Calculated properties

tetragonal indium zirconium nitride InZr<sub>2</sub>N<sub>2</sub> [P4/nmm, tetragonal] by r²SCAN → energy of formation -1.45 eV per atom
orthorhombic TiSi<sub>2</sub>P<sub>2</sub>SeS [Pnma, orthorhombic] by r²SCAN → energy of formation -0.31 eV per atom
CuBeTe2 [I-42d] by optB86b-vdW → energy of formation -0.14 eV per atom
orthorhombic tantalum tungsten molybdenum nitride TaW<sub>3</sub>Mo<sub>16</sub>N<sub>10</sub> [Imm2, orthorhombic] by r²SCAN → energy of formation -0.33 eV per atom
orthorhombic copper tantalum oxide CuTa<sub>2</sub>O<sub>6</sub> [Immm, orthorhombic] by r²SCAN → energy of formation -2.56 eV per atom
LiScIrSb [F-43m] by HSE06 → energy of formation -0.96 eV per atom
Ba9Nb7F53 [P1] by r²SCAN → energy of formation -3.77 eV per atom
tetragonal BaZrTi<sub>5</sub>O<sub>3</sub>N<sub>5</sub> [I4/mmm, tetragonal] by r²SCAN → energy of formation -2.43 eV per atom
Zn4BeS5 [I-4m2] by r²SCAN+rVV10 → energy of formation -1.00 eV per atom
hexagonal zinc scandium selenide ZnSc<sub>2</sub>Se<sub>4</sub> [P6<sub>3</sub>mc, hexagonal] by r²SCAN → energy of formation -1.63 eV per atom
LaTa2Ru3 [P4/mmm] by r²SCAN → energy of formation -0.34 eV per atom
Dy4Zn3Al3As9 [P-3m1] by r²SCAN → energy of formation -0.89 eV per atom
tetragonal Gd<sub>2</sub>Mg<sub>3</sub>Si<sub>3</sub>O<sub>12</sub> [I4<sub>1</sub>/acd, tetragonal] by r²SCAN → energy of formation -3.26 eV per atom
orthorhombic intermetallic Mn<sub>3</sub>Ni<sub>5</sub> [Cmmm, orthorhombic] by r²SCAN → energy of formation -0.22 eV per atom
cubic intermetallic Co<sub>2</sub>GaAl [Fm-3m, cubic] by r²SCAN → energy of formation -0.36 eV per atom
triclinic Mg<sub>11</sub>GaSe<sub>8</sub>S<sub>4</sub> [P1, triclinic] by HSEsol → energy of formation -1.35 eV per atom
Hf4Pt2In5 [P2/m] by r²SCAN → energy of formation -0.56 eV per atom
trigonal Sc<sub>6</sub>Mg<sub>2</sub>B<sub>8</sub>F [P3m1, trigonal] by r²SCAN → energy of formation -0.94 eV per atom
tetragonal KNaSbOF<sub>5</sub> [P42<sub>1</sub>2, tetragonal] by r²SCAN → energy of formation -2.60 eV per atom
monoclinic bismuth sulfide Bi<sub>2</sub>S<sub>3</sub> [P2<sub>1</sub>/c, monoclinic] by r²SCAN+rVV10 → energy of formation -0.35 eV per atom [experimental value: Bi2S3 (Pnma): formation enthalpy -143 kJ/mol (298 K)]
monoclinic LiBi<sub>7</sub>Ni<sub>3</sub>SeO<sub>24</sub> [P2, monoclinic] by r²SCAN+U → energy of formation -1.03 eV per atom
Ta2VRe3 [P63/mmc] by r²SCAN → energy of formation -0.24 eV per atom
trigonal CdSb<sub>2</sub>O<sub>6</sub> [P312, trigonal] by r²SCAN → energy of formation -1.53 eV per atom
Ba2Gd2Co6B6Br [I4/mmm] by r²SCAN → energy of formation -0.56 eV per atom
trigonal copper aluminum hafnium nitride CuAlHf<sub>2</sub>N<sub>4</sub> [P3m1, trigonal] by r²SCAN → energy of formation -1.46 eV per atom
hexagonal Cs<sub>3</sub>LaThSnS<sub>6</sub> [P6<sub>3</sub>22, hexagonal] by r²SCAN+rVV10 → energy of formation -1.79 eV per atom
cubic cesium tantalum tungsten oxide CsTaW<sub>3</sub>O<sub>12</sub> [P2<sub>1</sub>3, cubic] by PBEsol → energy of formation -2.40 eV per atom
trigonal platinum indium sulfide Pt<sub>2</sub>InS<sub>3</sub> [P-3m1, trigonal] by HSE06 → energy of formation -0.52 eV per atom
pyrite-type ZnSe<sub>2</sub> by r²SCAN+rVV10 → energy of formation -0.45 eV per atom
monoclinic TaW<sub>2</sub>Co<sub>2</sub>NiB<sub>3</sub> [P2<sub>1</sub>/c, monoclinic] by LDA → energy of formation -0.58 eV per atom
MgAl2Si10O24 [P1] by r²SCAN → energy of formation -2.98 eV per atom
gamma-TeO2 [P212121] by r²SCAN → energy of formation -1.06 eV per atom [experimental value: TeO2 (P41212): formation enthalpy -322.6 kJ/mol (298 K)]